Computed values

- Ce4Fe3B6 (R-3m): r2SCAN meta-GGA number of electrons in occupied 2p states per B atom 2.4, B 2p-band center vs. E$_{F}$ (occupied states) -4.55 eV
- CrVO$_{3}$ (#148): r²SCAN+U number of electrons in occupied 3d states per Cr atom 4.1, barycentre of the filled part of the Cr 3d band referenced to the valence band edge E$_{v}$ -3.18 eV, number of electrons in occupied 3d states per V atom 3.1, barycentre of the filled part of the V 3d band referenced to the valence band edge E$_{v}$ -2.50 eV, number of electrons in occupied 2p states per O atom 5.0, barycentre of the filled part of the O 2p band referenced to the valence band edge E$_{v}$ -4.66 eV
- Ce$_{2}$SeCl$_{2}$F$_{2}$ (#166): r²SCAN+rVV10 number of electrons in occupied 5d states per Ce atom 1.2, barycentre of the filled part of the Ce 5d band referenced to the valence band edge E$_{v}$ -4.51 eV, number of electrons in occupied 4f states per Ce atom 1.2, barycentre of the filled part of the Ce 4f band referenced to the valence band edge E$_{v}$ -0.26 eV, number of electrons in occupied 4p states per Se atom 4.7, barycentre of the filled part of the Se 4p band referenced to the valence band edge E$_{v}$ -2.30 eV
- Y$_{2}$CoSn$_{3}$ (#8): r2SCAN meta-GGA number of electrons in occupied 4d states per Y atom 2.2, Y 4d-band center vs. E$_{F}$ (occupied states) -2.11 eV, number of electrons in occupied 3d states per Co atom 8.0, Co 3d-band center vs. E$_{F}$ (occupied states) -1.67 eV, number of electrons in occupied 5s states per Sn atom 1.4, Sn 5s-band center vs. E$_{F}$ (occupied states) -7.65 eV
- Hg3OCl2 (P-1): r²SCAN+rVV10 number of electrons in occupied 5d states per Hg atom 9.9, barycentre of the filled part of the Hg 5d band referenced to the valence band edge E$_{v}$ -5.60 eV, number of electrons in occupied 2p states per O atom 5.2, barycentre of the filled part of the O 2p band referenced to the valence band edge E$_{v}$ -2.56 eV, number of electrons in occupied 3p states per Cl atom 5.6, barycentre of the filled part of the Cl 3p band referenced to the valence band edge E$_{v}$ -2.33 eV
- CeMn4Al8 (I4/mmm): r2SCAN meta-GGA number of electrons in occupied 3p states per Al atom 2.2, Al 3p-band center vs. E$_{F}$ (occupied states) -3.57 eV
- SnIrSe$_{3}$ (#11): r²SCAN+rVV10 number of electrons in occupied 5s states per Sn atom 1.6, Sn 5s-band center vs. E$_{F}$ (occupied states) -6.46 eV, number of electrons in occupied 5p states per Sn atom 2.0, number of electrons in occupied 5d states per Ir atom 7.7, Ir 5d-band center vs. E$_{F}$ (occupied states) -2.74 eV, number of electrons in occupied 4p states per Se atom 4.3
- InRh2Te3 (P-3m1): r2SCAN meta-GGA number of electrons in occupied 5s states per In atom 1.4, In 5s-band center vs. E$_{F}$ (occupied states) -4.85 eV, number of electrons in occupied 5p states per In atom 1.6, number of electrons in occupied 4d states per Rh atom 8.4, Rh 4d-band center vs. E$_{F}$ (occupied states) -2.27 eV, number of electrons in occupied 5s states per Te atom 1.8
- C15H11F2NO (P-1): r²SCAN+rVV10 number of electrons in occupied 2p states per N atom 3.8, barycentre of the filled part of the N 2p band referenced to the valence band edge E$_{v}$ -5.27 eV, number of electrons in occupied 2p states per F atom 5.2, barycentre of the filled part of the F 2p band referenced to the valence band edge E$_{v}$ -6.49 eV
- Sc(H$_{2}$PO$_{4}$)$_{3}$ (#161): r2SCAN meta-GGA number of electrons in occupied 3d states per Sc atom 1.1, barycentre of the filled part of the Sc 3d band referenced to the valence band edge E$_{v}$ -3.20 eV, number of electrons in occupied 1s states per H atom 0.3, barycentre of the filled part of the H 1s band referenced to the valence band edge E$_{v}$ -7.53 eV, number of electrons in occupied 3p states per P atom 1.1, barycentre of the filled part of the P 3p band referenced to the valence band edge E$_{v}$ -5.14 eV
- Be(BH$_{4}$)$_{2}$ (#15): r²SCAN+rVV10 number of electrons in occupied 2p states per B atom 2.6, barycentre of the filled part of the B 2p band referenced to the valence band edge E$_{v}$ -1.54 eV, number of electrons in occupied 1s states per H atom 0.9, barycentre of the filled part of the H 1s band referenced to the valence band edge E$_{v}$ -2.80 eV
- LaIrZn$_{2}$ (#63): r2SCAN meta-GGA number of electrons in occupied 5d states per La atom 2.6, La 5d-band center vs. E$_{F}$ (occupied states) -2.69 eV, number of electrons in occupied 4f states per La atom 0.3, La 4f-band center vs. E$_{F}$ (occupied states) -1.71 eV, number of electrons in occupied 5d states per Ir atom 8.4, Ir 5d-band center vs. E$_{F}$ (occupied states) -2.47 eV
- ordered TiTa$_{0.5}$Nb$_{2.5}$ (#139): r2SCAN meta-GGA number of electrons in occupied 3d states per Ti atom 2.8, Ti 3d-band center vs. E$_{F}$ (occupied states) -1.25 eV, number of electrons in occupied 5d states per Ta atom 4.0, Ta 5d-band center vs. E$_{F}$ (occupied states) -1.63 eV, number of electrons in occupied 4d states per Nb atom 4.3, Nb 4d-band center vs. E$_{F}$ (occupied states) -1.64 eV
- A-site-ordered perovskite LaCu$_{3}$Cr$_{4}$O$_{12}$: r²SCAN+U number of electrons in occupied 5d states per La atom 1.2, barycentre of the filled part of the La 5d band referenced to the valence band edge E$_{v}$ -3.86 eV, number of electrons in occupied 4f states per La atom 0.2, barycentre of the filled part of the La 4f band referenced to the valence band edge E$_{v}$ -2.66 eV, number of electrons in occupied 3d states per Cu atom 9.1, barycentre of the filled part of the Cu 3d band referenced to the valence band edge E$_{v}$ -4.12 eV
- In2GaSn (Fm-3m): r2SCAN meta-GGA number of electrons in occupied 5s states per In atom 1.3, In 5s-band center vs. E$_{F}$ (occupied states) -4.46 eV, number of electrons in occupied 5p states per In atom 1.6, In 5p-band center vs. E$_{F}$ (occupied states) -4.11 eV, number of electrons in occupied 4s states per Ga atom 1.5, Ga 4s-band center vs. E$_{F}$ (occupied states) -4.99 eV
- La$_{6}$TeSe$_{3}$S$_{2}$ (#12): r²SCAN+rVV10 number of electrons in occupied 5d states per La atom 2.1, number of electrons in occupied 4f states per La atom 0.2, La 4f-band center vs. E$_{F}$ (occupied states) -2.25 eV, number of electrons in occupied 5s states per Te atom 1.5, Te 5s-band center vs. E$_{F}$ (occupied states) -12.23 eV, number of electrons in occupied 5p states per Te atom 4.3